Relaxed structures from a DFT study of a Si dangling bond (backed by two Si and one Ge, a model of the Pb1 centre) near the interface of SiO2 on Si0.5Ge0.5(001) strained to Si

They can include metastable forms and reference structures, such as a clean host or a free molecule. Learned potentials proposed many of the starting structures, and made any amorphous part.

A reaction's end (Ge44H6O69Si89), relaxed in r2SCAN:
208
Lattice="10.8886 0 0 0 10.8886 0 0.5626 0.159 30.5215" pbc="T T T"
O 2.873 8.155 0.13
O 8.391 2.663 0.251
Si 4.401 4.149 0.63
Si 1.701 7.083 0.591
Si 3.945 9.316 0.623
Si 1.32 1.241 0.709
Si 9.146 9.099 0.747
Si 7.29 1.54 0.762
Si 9.458 3.777 0.844
Si 7.51 7.345 0.76
Si 2.807 5.393 1.873
Ge 5.63 8.226 1.942
Ge 5.728 2.8 2.045
Si 8.323 5.492 1.996
Ge 0.148 8.231 1.966
Si 2.817 10.872 1.998
Si 8.286 10.818 2.116
Ge 0.115 2.632 2.184
Ge 4.217 6.762 3.308
Ge 4.226 1.385 3.355
Si 1.544 4.082 3.401
Ge 9.724 6.788 3.43
Si 1.501 9.55 3.433
Si 7.032 4.156 3.474
Si 6.888 9.55 3.485
Ge 9.628 1.259 3.561
Si 2.889 8.173 4.745
Si 2.9 2.762 4.79
Ge 5.569 5.432 4.833
Si 8.317 8.19 4.796
Si 8.333 2.76 4.858
Ge 0.184 5.395 4.856
Ge 0.157 10.807 4.932
Ge 5.542 10.897 4.871
Ge 1.56 1.382 6.229
Si 4.207 4.081 6.238
Ge 1.583 6.815 6.22
Ge 6.988 6.822 6.226
Si 4.168 9.508 6.222
Ge 6.974 1.392 6.251
Si 9.678 4.063 6.261
Si 9.625 9.482 6.275
Si 2.886 5.42 7.647
Si 8.316 5.405 7.621
Ge 0.163 8.168 7.646
Ge 5.593 8.212 7.638
Si 2.85 10.852 7.629
Si 8.305 10.864 7.647
Ge 0.175 2.744 7.675
Ge 5.597 2.772 7.66
Ge 4.191 1.355 9.017
Ge 9.666 6.762 9.034
Ge 9.649 1.346 9.073
Si 1.566 4.083 9.065
Si 7 4.094 9.06
Ge 4.223 6.805 9.066
Si 1.525 9.527 9.052
Si 6.969 9.546 9.059
Si 8.323 8.167 10.401
Ge 5.567 10.891 10.446
Si 2.907 2.743 10.457
Si 8.316 2.754 10.475
Ge 5.629 5.419 10.48
Ge 11.053 5.389 10.464
Si 2.871 8.207 10.454
Ge 11.04 10.84 10.486
Si 9.616 9.474 11.829
Ge 1.575 1.355 11.864
Ge 6.918 1.404 11.878
Si 4.248 4.073 11.873
Si 9.678 4.066 11.88
Ge 1.558 6.792 11.86
Ge 7.035 6.816 11.883
Si 4.191 9.569 11.856
Ge 10.984 8.129 13.242
Ge 5.603 8.245 13.21
Si 8.225 10.801 13.166
Ge 11.072 2.724 13.263
Si 2.927 5.407 13.251
Si 8.378 5.42 13.299
Si 2.891 10.88 13.324
Ge 5.586 2.801 13.394
Ge 9.59 1.247 14.495
Si 1.584 4.086 14.635
Ge 4.292 6.84 14.627
Si 1.501 9.452 14.588
Si 6.943 9.536 14.684
Ge 4.171 1.403 14.83
Si 7.078 4.13 14.756
Ge 9.703 6.754 14.79
Si 10.966 10.767 15.848
Si 8.53 2.752 16.015
Si 2.824 8.132 15.99
Ge 11.127 5.302 16.145
Ge 5.86 5.702 16.111
Si 8.304 8.217 16.082
Si 2.961 2.983 16.201
Ge 5.614 10.887 16.187
O 0.997 1.02 16.563
Si 7.423 1.144 17.294
Si 4.267 4.538 17.282
Si 9.511 9.73 17.34
Si 1.875 6.505 17.414
Si 3.991 9.583 17.374
Si 9.926 3.804 17.566
Si 0.671 2.151 17.707
O 2.208 2.751 17.693
Ge 6.981 7.173 17.789
O 3.155 5.584 17.931
O 8.468 10.915 17.896
H 3.07 10.546 18.046
O 5.152 3.726 18.437
O 1.177 7.151 18.749
O 10.085 8.954 18.671
O 7.108 1.957 18.932
Si 5.367 8.548 18.897
O 11.195 1.23 19.024
Si 6.347 3.437 19.44
Si 10.714 7.672 19.453
H 7.82 1.665 19.555
O 7.529 4.503 19.569
O 9.641 6.454 19.551
Si 8.065 6.06 19.692
O 5.943 9.853 19.757
O 4.788 7.519 20.051
Si 10.855 1.284 20.586
O 9.22 1.181 20.893
O 5.745 3.083 20.865
O 11.123 8.193 20.933
O 0.538 2.658 21.189
Si 5.604 10.4 21.247
O 4.587 0.766 21.295
O 7.764 6.391 21.274
O 0.626 10.86 21.28
O 3.157 2.933 21.511
Si 4.617 2.321 21.745
Si 4.566 7.655 21.652
O 1.553 4.992 21.893
Si 10.915 9.479 21.882
O 6.989 10.947 21.864
O 3.035 7.268 21.983
Si 8.561 0.25 22.091
Si 1.689 3.37 22.065
O 4.929 9.184 22.079
O 9.31 9.708 22.068
O 5.51 6.653 22.486
Si 7.015 6.108 22.688
Si 2.307 6.088 22.815
O 6.98 4.528 23.088
O 5.148 2.537 23.258
O 0.732 9.22 23.303
O 8.775 0.962 23.515
O 1.434 2.867 23.576
O 3.44 5.244 23.608
O 1.327 6.734 23.915
O 7.677 6.933 23.913
Si 6.186 3.493 24.068
H 1.919 3.261 24.309
Si 0.64 8.091 24.454
O 9.996 7.752 24.745
O 7.19 2.534 24.89
Si 8.111 1.205 24.97
O 5.345 4.374 25.134
Si 3.918 5.123 25.138
Si 8.578 7.204 25.229
O 7.232 10.784 25.394
O 2.758 4.203 25.81
O 4.05 6.582 25.806
O 1.336 8.626 25.791
O 9.332 1.47 25.992
O 8.752 5.803 26.034
O 7.955 8.348 26.2
O 5.444 8.845 26.195
H 2.817 10.603 26.344
Si 6.895 9.556 26.415
O 0.777 2.684 26.668
Si 4.553 7.671 26.898
Si 2.142 9.441 26.933
Si 10.168 2.236 27.14
Si 2.055 3.564 27.119
O 9.376 3.608 27.507
Si 8.992 5.189 27.515
O 3.256 8.404 27.537
O 3.147 2.622 27.841
O 5.308 4.17 27.911
O 6.932 10.194 27.908
O 5.426 6.85 27.999
O 1.65 4.783 28.088
O 1.11 9.957 28.069
O 5.411 1.468 28.248
O 10.207 6.033 28.208
O 7.62 5.366 28.343
O 10.345 1.168 28.351
Si 4.597 2.837 28.521
Si 6.033 5.466 28.593
Si 6.18 0.243 28.994
Si 0.608 5.534 29.065
Si 11.024 10.766 29.076
O 9.92 9.742 29.687
O 1.426 6.728 29.785
O 5.118 10.217 29.811
H 7.772 7.275 29.85
O 7.269 0.92 29.97
O 4.451 3.139 30.106
O 10.94 4.462 30.126
H 2.46 2.298 30.232
O 5.752 5.405 30.194
O 0.944 0.354 30.386

A reaction's end (Ge44H6O69Si89), relaxed in r2SCAN:
208
Lattice="10.8886 0 0 0 10.8886 0 0.5626 0.159 30.5215" pbc="T T T"
O 2.871 8.146 0.145
O 8.381 2.66 0.254
Si 4.402 4.134 0.63
Si 1.701 7.069 0.598
Si 3.935 9.309 0.648
Si 1.331 1.214 0.71
Si 7.285 1.534 0.765
Si 9.456 3.768 0.842
Si 7.509 7.336 0.762
Si 9.144 9.092 0.752
Si 2.812 5.382 1.874
Ge 5.631 8.216 1.947
Si 8.325 5.484 1.998
Ge 0.146 8.22 1.968
Si 2.817 10.864 2.023
Ge 5.724 2.789 2.051
Si 8.284 10.811 2.118
Ge 0.116 2.614 2.172
Ge 4.217 6.752 3.311
Ge 4.229 1.377 3.369
Si 1.545 4.066 3.395
Ge 9.723 6.78 3.433
Si 1.496 9.539 3.442
Si 7.031 4.149 3.473
Si 6.89 9.541 3.488
Ge 9.629 1.252 3.559
Si 2.89 8.164 4.747
Si 2.9 2.756 4.796
Ge 5.571 5.425 4.835
Si 8.319 8.183 4.799
Si 8.335 2.755 4.855
Ge 0.188 5.385 4.851
Ge 0.155 10.802 4.935
Ge 5.548 10.888 4.876
Ge 1.56 1.375 6.231
Si 4.21 4.076 6.241
Ge 1.586 6.805 6.217
Ge 6.989 6.815 6.227
Si 4.171 9.5 6.222
Ge 6.982 1.386 6.25
Si 9.681 4.057 6.257
Si 9.626 9.476 6.278
Si 2.89 5.417 7.648
Si 8.322 5.399 7.617
Ge 0.169 8.162 7.642
Ge 5.595 8.207 7.639
Si 2.856 10.845 7.627
Si 8.312 10.862 7.649
Ge 0.177 2.742 7.675
Ge 5.605 2.765 7.658
Ge 4.199 1.35 9.011
Ge 9.672 6.756 9.028
Si 1.531 9.52 9.048
Ge 9.655 1.346 9.076
Si 1.569 4.081 9.063
Si 7.009 4.087 9.058
Ge 4.226 6.802 9.069
Si 6.974 9.543 9.054
Si 2.918 2.744 10.445
Si 8.33 8.164 10.39
Ge 5.573 10.886 10.442
Si 8.323 2.753 10.483
Ge 5.637 5.413 10.472
Ge 11.057 5.388 10.463
Si 2.873 8.204 10.459
Ge 11.057 10.844 10.48
Si 9.627 9.478 11.808
Ge 1.599 1.36 11.857
Ge 6.916 1.4 11.879
Si 4.255 4.07 11.866
Si 9.689 4.069 11.888
Ge 1.56 6.786 11.866
Ge 7.039 6.812 11.867
Si 4.199 9.567 11.855
Si 8.235 10.793 13.147
Ge 10.993 8.149 13.232
Ge 5.604 8.229 13.196
Ge 11.103 2.727 13.258
Si 2.941 5.403 13.251
Si 8.376 5.427 13.293
Si 2.922 10.902 13.326
Ge 5.582 2.801 13.396
Ge 9.608 1.25 14.456
Ge 4.299 6.832 14.631
Si 1.531 9.469 14.569
Si 1.622 4.074 14.652
Si 7.075 4.13 14.745
Si 6.937 9.53 14.652
Ge 9.694 6.784 14.769
Ge 4.201 1.399 14.874
Si 10.943 10.732 15.808
Si 8.515 2.723 15.965
Si 2.851 8.162 15.98
Ge 11.147 5.348 16.088
Ge 5.834 5.663 16.125
Si 8.239 8.195 16.075
Ge 5.697 10.883 16.191
Si 2.988 2.984 16.276
O 0.895 0.97 16.652
Si 9.469 9.702 17.287
Si 7.419 1.22 17.375
Si 4.25 4.572 17.389
Si 1.853 6.559 17.381
Si 4.033 9.609 17.361
Si 9.87 3.896 17.48
Si 0.578 2.264 17.58
O 2.137 2.725 17.737
Ge 6.948 7.146 17.795
O 8.615 0.14 17.921
O 3.106 5.635 17.924
H 3.105 10.584 18.009
O 10.051 8.966 18.642
H 9.924 0.866 18.661
O 6.895 2.013 18.708
O 5.054 3.953 18.67
O 1.142 7.188 18.712
Si 5.37 8.557 18.912
O 10.798 1.254 18.992
Si 6.376 3.384 19.402
Si 10.677 7.68 19.425
O 7.574 4.468 19.516
O 9.618 6.456 19.528
Si 8.048 6.021 19.68
O 5.982 9.841 19.774
O 4.775 7.535 20.061
Si 10.842 1.317 20.678
O 5.908 3.024 20.892
O 11.098 8.2 20.903
O 0.758 2.656 20.96
O 9.293 1.3 21.138
O 0.667 10.851 21.191
O 4.616 0.767 21.307
O 7.752 6.357 21.265
Si 5.641 10.406 21.259
O 3.304 3.017 21.467
Si 4.731 2.328 21.733
Si 4.579 7.668 21.665
O 1.599 5.01 21.83
Si 10.932 9.488 21.851
O 7.014 10.942 21.907
Si 1.812 3.396 21.956
O 3.042 7.305 22.008
O 4.961 9.19 22.093
O 9.344 9.749 22.074
Si 8.567 0.274 22.192
O 5.511 6.649 22.495
Si 7.02 6.106 22.691
Si 2.302 6.107 22.796
O 6.995 4.54 23.14
O 5.191 2.526 23.275
O 0.769 9.237 23.262
O 1.451 2.818 23.42
O 3.411 5.256 23.611
O 8.754 0.9 23.653
O 1.27 6.731 23.863
O 7.7 6.956 23.893
Si 6.192 3.502 24.102
H 1.869 3.185 24.206
Si 0.642 8.113 24.42
O 9.991 7.833 24.743
O 7.188 2.561 24.959
Si 8.057 1.2 25.073
O 5.316 4.38 25.143
Si 3.882 5.112 25.141
Si 8.585 7.237 25.216
O 7.134 10.807 25.472
O 1.376 8.633 25.742
O 2.725 4.17 25.787
O 3.992 6.561 25.835
O 8.79 5.838 26.023
O 9.27 1.438 26.111
O 7.93 8.359 26.193
O 5.406 8.814 26.218
H 2.828 10.607 26.368
Si 6.847 9.538 26.451
O 0.756 2.658 26.663
Si 4.507 7.649 26.922
Si 2.13 9.443 26.924
Si 2.033 3.547 27.107
Si 10.154 2.242 27.192
O 9.387 3.639 27.517
Si 8.996 5.218 27.507
O 3.217 8.397 27.559
O 3.133 2.62 27.84
O 5.308 4.152 27.911
O 5.38 6.831 28.022
O 1.056 9.957 28.022
O 6.896 10.142 27.957
O 1.62 4.774 28.064
O 5.395 1.451 28.249
O 10.198 6.059 28.227
O 7.605 5.39 28.305
O 10.366 1.21 28.429
Si 4.585 2.824 28.519
Si 6.023 5.453 28.59
Si 6.158 0.233 29.015
Si 0.602 5.531 29.063
Si 11.027 10.761 29.086
O 9.915 9.746 29.696
O 1.439 6.71 29.785
O 5.086 10.234 29.843
H 7.77 7.267 29.853
O 7.256 0.92 29.974
O 4.442 3.129 30.104
O 10.935 4.455 30.121
H 2.463 2.27 30.229
O 5.771 5.377 30.196
O 0.998 0.29 30.385

A reaction's end (Ge44H6O69Si89), relaxed in r2SCAN:
208
Lattice="10.8886 0 0 0 10.8886 0 0.5626 0.159 30.5215" pbc="T T T"
O 2.858 8.175 0.117
O 8.36 2.674 0.229
Si 4.438 4.107 0.606
Si 1.697 7.084 0.562
Si 3.947 9.327 0.595
Si 1.327 1.274 0.707
Si 7.293 1.519 0.74
Si 9.422 3.796 0.82
Si 7.492 7.367 0.756
Si 9.151 9.105 0.755
Si 2.813 5.389 1.827
Ge 5.61 8.248 1.942
Si 2.825 0.016 1.979
Si 8.294 5.512 1.99
Ge 0.147 8.23 1.96
Ge 5.734 2.783 2.052
Si 8.284 10.83 2.121
Ge 0.08 2.654 2.164
Ge 4.178 6.787 3.293
Ge 4.197 1.417 3.365
Si 1.508 4.12 3.373
Ge 9.686 6.821 3.427
Si 1.479 9.593 3.41
Si 6.997 4.188 3.471
Si 6.854 9.589 3.482
Ge 9.591 1.308 3.566
Si 2.851 8.216 4.733
Si 2.853 2.81 4.779
Ge 0.147 5.435 4.849
Ge 5.525 5.469 4.829
Si 8.278 8.233 4.793
Ge 5.506 0.046 4.877
Si 8.293 2.811 4.868
Ge 0.126 10.852 4.921
Ge 1.501 1.448 6.227
Si 4.141 4.139 6.236
Ge 1.526 6.879 6.211
Ge 6.931 6.88 6.222
Si 4.114 9.561 6.223
Ge 6.916 1.453 6.255
Si 9.622 4.131 6.271
Si 9.573 9.546 6.268
Si 8.246 0.043 7.647
Si 2.82 5.492 7.645
Si 8.249 5.479 7.637
Ge 10.993 8.236 7.644
Ge 5.537 8.273 7.643
Si 2.788 10.919 7.626
Ge 5.523 2.832 7.662
Ge 11.002 2.816 7.683
Ge 4.105 1.432 9.029
Ge 9.592 6.859 9.046
Ge 9.564 1.435 9.076
Si 1.482 4.181 9.074
Si 6.899 4.177 9.064
Ge 4.145 6.885 9.068
Si 1.447 9.615 9.054
Si 6.897 9.628 9.064
Si 8.253 8.271 10.422
Ge 5.48 0.077 10.455
Si 2.814 2.84 10.459
Si 8.212 2.844 10.474
Ge 5.524 5.499 10.5
Ge 10.968 5.494 10.488
Si 2.796 8.3 10.453
Ge 10.957 10.939 10.487
Ge 1.465 1.479 11.869
Ge 6.797 1.511 11.884
Si 4.112 4.173 11.907
Si 9.549 4.178 11.877
Ge 1.469 6.925 11.879
Ge 6.948 6.906 11.871
Si 9.525 9.614 11.859
Si 4.101 9.651 11.877
Ge 5.527 8.312 13.214
Si 8.107 10.942 13.194
Si 2.793 0.125 13.309
Ge 10.919 2.837 13.259
Si 2.785 5.521 13.299
Si 8.262 5.526 13.322
Ge 10.919 8.293 13.267
Ge 5.457 2.902 13.413
Ge 9.439 1.422 14.55
Ge 4.237 6.896 14.645
Si 1.403 9.664 14.63
Si 1.349 4.231 14.662
Si 6.835 9.639 14.678
Si 6.928 4.245 14.78
Ge 9.593 6.917 14.761
Ge 4.026 1.513 14.855
Si 2.8 8.296 15.898
Si 10.812 10.963 15.901
Si 8.281 2.869 16.122
Si 8.243 8.362 16.075
Ge 5.519 0.103 16.151
Si 2.727 3.119 16.159
Ge 10.954 5.535 16.237
Ge 5.745 5.735 16.23
O 0.641 1.371 16.602
Si 4.005 4.621 17.308
Si 1.806 6.779 17.337
Si 7.184 1.256 17.42
Si 4.045 9.578 17.37
Si 9.381 9.909 17.391
O 1.977 3.007 17.682
Si 9.666 4.061 17.681
Ge 7.147 7.106 17.777
O 8.301 0.155 17.922
Si 0.485 2.377 17.873
O 2.982 5.776 17.888
H 3.152 10.46 18.184
O 4.454 3.653 18.555
O 1.295 7.654 18.612
O 10.021 9.225 18.742
O 6.574 1.973 18.77
Si 5.493 8.506 18.844
O 11.176 1.385 19.141
Si 5.744 3.197 19.381
O 6.681 4.556 19.426
Si 8.6 5.737 19.39
Si 10.84 7.998 19.425
O 9.941 6.674 19.466
H 6.135 5.289 19.752
O 5.926 9.821 19.764
O 4.882 7.418 19.924
Si 10.837 1.391 20.712
O 5.316 2.889 20.88
O 0.423 8.42 20.909
O 9.243 1.214 20.983
O 8.231 5.732 21.049
O 0.443 2.805 21.286
Si 5.687 10.256 21.313
O 0.703 0.141 21.427
Si 4.843 7.439 21.545
O 4.539 0.484 21.562
O 1.762 4.957 21.861
O 7.044 10.89 21.88
Si 4.487 2.055 21.975
O 2.962 2.545 22.011
O 3.323 7.138 21.973
Si 11.024 9.605 21.958
Si 8.598 0.253 22.123
O 5.87 6.309 22.065
O 5.277 8.898 22.102
O 9.409 9.737 22.125
Si 1.593 3.378 22.253
Si 7.349 5.735 22.43
Si 2.499 6.04 22.805
O 7.142 4.233 23.028
O 5.238 2.354 23.378
O 0.828 9.255 23.366
O 8.797 0.957 23.554
O 3.579 5.168 23.632
O 7.929 6.673 23.638
O 1.048 3.192 23.76
O 1.505 6.757 23.844
Si 6.291 3.357 24.104
Si 0.737 8.046 24.436
H 1.645 3.371 24.493
O 10.1 7.633 24.674
Si 8.183 1.138 25.028
O 7.258 2.462 25.037
Si 8.655 7.059 25.045
O 5.485 4.337 25.116
Si 4.041 5.049 25.163
O 7.303 10.707 25.408
O 4.138 6.515 25.819
O 1.367 8.531 25.827
O 2.874 4.151 25.857
O 8.787 5.701 25.935
O 9.436 1.363 26.023
O 7.933 8.206 25.962
O 5.468 8.799 26.212
H 2.855 10.516 26.349
Si 6.954 9.446 26.369
O 0.865 2.649 26.679
Si 4.602 7.612 26.916
Si 2.179 9.362 26.952
Si 10.252 2.191 27.139
Si 2.147 3.511 27.154
Si 9.052 5.138 27.431
O 9.434 3.557 27.464
O 3.294 8.325 27.556
O 3.232 2.545 27.854
O 5.395 4.105 27.898
O 7.02 10.064 27.889
O 5.484 6.797 28.014
O 1.731 4.709 28.148
O 10.292 5.99 28.077
O 1.15 9.9 28.083
O 5.513 1.396 28.201
O 7.7 5.343 28.295
O 10.435 1.163 28.381
Si 4.696 2.76 28.504
Si 6.114 5.41 28.575
Si 6.26 0.154 28.95
Si 0.637 5.516 29.027
Si 11.086 10.739 29.088
O 9.953 9.749 29.701
O 1.426 6.731 29.75
H 7.749 7.302 29.845
O 5.159 10.17 29.769
O 7.319 0.849 29.954
O 4.54 3.063 30.09
O 10.887 4.504 30.101
H 2.439 2.367 30.242
O 5.832 5.336 30.178
O 1.026 0.323 30.386

A reaction's end (Ge44H6O69Si89), relaxed in HSE06:
208
Lattice="10.8886 0 0 0 10.8886 0 0.5626 0.159 30.5215" pbc="T T T"
O 2.88 8.15 0.147
O 8.386 2.666 0.271
Si 4.409 4.16 0.631
Si 1.71 7.078 0.602
Si 3.949 9.31 0.637
Si 1.329 1.224 0.713
Si 7.29 1.54 0.77
Si 7.522 7.343 0.781
Si 9.156 9.103 0.757
Si 9.455 3.775 0.86
Si 2.819 5.398 1.883
Si 8.325 5.489 2.016
Ge 0.152 8.225 1.975
Ge 5.637 8.222 1.954
Si 2.812 10.857 2.013
Ge 5.725 2.798 2.05
Si 8.287 10.817 2.122
Ge 0.123 2.623 2.183
Ge 4.221 6.763 3.321
Ge 4.221 1.382 3.36
Si 1.551 4.079 3.4
Ge 9.727 6.787 3.441
Si 1.502 9.541 3.447
Si 7.029 4.152 3.482
Si 6.893 9.549 3.491
Ge 9.631 1.258 3.565
Si 2.9 2.761 4.795
Ge 5.569 5.429 4.842
Si 2.891 8.169 4.756
Si 8.319 8.19 4.8
Si 8.333 2.76 4.861
Ge 0.189 5.389 4.858
Ge 0.155 10.803 4.937
Ge 5.541 10.896 4.873
Ge 1.56 1.38 6.231
Si 4.205 4.078 6.243
Ge 1.586 6.808 6.225
Ge 6.989 6.82 6.23
Si 4.169 9.507 6.226
Ge 6.976 1.389 6.253
Si 9.678 4.061 6.262
Si 9.622 9.479 6.279
Si 8.318 5.402 7.621
Ge 0.162 8.164 7.645
Ge 5.592 8.211 7.64
Si 2.851 10.848 7.63
Si 8.304 10.86 7.649
Ge 0.173 2.742 7.676
Ge 5.597 2.77 7.66
Si 2.887 5.414 7.652
Ge 4.19 1.354 9.016
Ge 9.665 6.759 9.034
Si 1.524 9.524 9.048
Ge 9.646 1.344 9.074
Si 1.566 4.08 9.066
Si 7 4.092 9.058
Ge 4.221 6.804 9.068
Si 6.969 9.544 9.059
Si 8.319 8.165 10.398
Ge 5.566 10.889 10.444
Si 2.905 2.74 10.454
Si 8.312 2.753 10.473
Ge 5.628 5.416 10.477
Ge 11.053 5.387 10.463
Si 2.867 8.207 10.452
Ge 11.039 10.836 10.48
Si 9.612 9.473 11.823
Ge 1.574 1.351 11.858
Ge 6.914 1.404 11.878
Si 4.243 4.07 11.868
Si 9.672 4.066 11.875
Ge 1.555 6.792 11.861
Ge 7.032 6.814 11.879
Si 4.186 9.568 11.851
Si 2.925 5.405 13.246
Ge 10.977 8.131 13.24
Ge 5.596 8.242 13.201
Si 8.222 10.796 13.159
Ge 11.068 2.721 13.251
Si 8.374 5.417 13.293
Si 2.887 10.877 13.318
Ge 5.578 2.8 13.391
Ge 9.59 1.245 14.485
Si 1.578 4.082 14.621
Ge 4.286 6.837 14.622
Si 1.498 9.455 14.585
Si 7.073 4.129 14.748
Si 6.936 9.533 14.673
Ge 4.161 1.4 14.826
Ge 9.694 6.752 14.784
Si 10.96 10.767 15.842
Si 8.528 2.753 15.995
Si 2.819 8.13 15.982
Ge 11.119 5.294 16.129
Ge 5.856 5.7 16.105
Si 8.287 8.213 16.07
Si 2.946 2.981 16.192
Ge 5.605 10.878 16.174
O 0.98 1.014 16.574
Si 7.417 1.144 17.269
Si 4.252 4.538 17.271
Si 9.495 9.728 17.319
Si 1.864 6.503 17.397
Si 3.987 9.574 17.369
Si 9.91 3.81 17.556
Si 0.658 2.158 17.702
O 2.194 2.754 17.678
Ge 6.975 7.169 17.785
O 3.145 5.588 17.912
O 8.459 10.917 17.87
H 3.069 10.536 18.041
O 5.136 3.732 18.428
O 10.068 8.943 18.641
O 1.16 7.152 18.725
O 7.096 1.965 18.901
Si 5.359 8.544 18.899
O 11.188 1.259 19.031
Si 6.332 3.437 19.424
Si 10.703 7.674 19.433
H 7.801 1.673 19.523
O 9.635 6.454 19.544
O 7.513 4.5 19.554
Si 8.064 6.05 19.686
O 5.924 9.852 19.753
O 4.787 7.52 20.056
Si 10.859 1.295 20.592
O 5.737 3.073 20.847
O 9.229 1.19 20.907
O 11.115 8.21 20.904
O 0.546 2.66 21.204
Si 5.605 10.395 21.247
O 4.592 0.761 21.307
O 7.77 6.37 21.27
O 0.634 10.865 21.268
O 3.161 2.926 21.529
Si 4.623 2.317 21.745
Si 4.575 7.655 21.657
O 7 10.931 21.843
O 1.565 4.987 21.908
Si 10.921 9.486 21.864
O 3.049 7.261 21.99
Si 8.565 0.252 22.091
Si 1.696 3.367 22.079
O 4.933 9.183 22.082
O 9.323 9.718 22.07
O 5.531 6.665 22.488
Si 7.031 6.11 22.689
Si 2.314 6.09 22.823
O 6.979 4.536 23.103
O 5.168 2.536 23.25
O 0.745 9.217 23.277
O 8.754 0.958 23.519
O 1.438 2.866 23.587
O 3.443 5.254 23.623
O 1.327 6.741 23.911
O 7.709 6.933 23.904
Si 6.188 3.494 24.072
H 1.908 3.267 24.323
Si 0.652 8.105 24.442
O 10.011 7.779 24.754
O 7.192 2.54 24.896
Si 8.107 1.21 24.976
O 5.334 4.357 25.139
Si 3.918 5.122 25.149
Si 8.595 7.221 25.226
O 7.225 10.798 25.414
O 2.751 4.214 25.822
O 4.065 6.575 25.816
O 1.363 8.655 25.762
O 9.336 1.479 25.985
O 8.774 5.826 26.038
O 7.958 8.364 26.186
O 5.449 8.84 26.205
Si 6.893 9.563 26.422
H 2.833 10.62 26.367
O 0.784 2.68 26.674
Si 4.557 7.669 26.905
Si 2.15 9.449 26.927
Si 10.172 2.237 27.134
Si 2.055 3.565 27.127
O 9.386 3.615 27.492
Si 9.004 5.195 27.511
O 3.256 8.404 27.528
O 3.156 2.631 27.843
O 5.327 4.166 27.918
O 6.919 10.194 27.917
O 5.424 6.845 28.007
O 1.642 4.769 28.104
O 1.099 9.948 28.052
O 10.215 6.031 28.217
O 10.344 1.162 28.339
O 5.406 1.47 28.274
O 7.627 5.374 28.33
Si 4.601 2.844 28.529
Si 6.044 5.466 28.594
Si 6.178 0.244 29.009
Si 0.609 5.53 29.079
Si 11.027 10.763 29.066
O 9.931 9.746 29.699
O 1.438 6.713 29.799
O 5.124 10.221 29.835
H 7.79 7.262 29.874
O 7.269 0.92 29.98
O 4.441 3.165 30.106
O 10.929 4.473 30.145
O 5.771 5.403 30.195
H 2.509 2.275 30.259
O 0.963 0.358 30.36
